First-principles data

Ni$_3$In$_2$Bi$_2$ (C2/m) / DFT-PBE / volume: 20 Å³/atom
beta-Ga$_2$Se$_3$(010) surface, 5.8 Å film / DFT-PBEsol / mean NN distance: 2.366 Å / geometric slab thickness excluding atomic radii: 4.069 Å / shortest interatomic contact: 2.335 Å